{"compound": "C15 CaPt2", "space_group": "Fd-3m", "method": "TPSS", "computed energy gap [eV]": 0.00}
{"compound": "silver tin bromide Ag2SnBr6", "space_group": "Fm-3m, #225", "method": "r2SCAN", "average volume per atom [Å³/atom]": 29.9}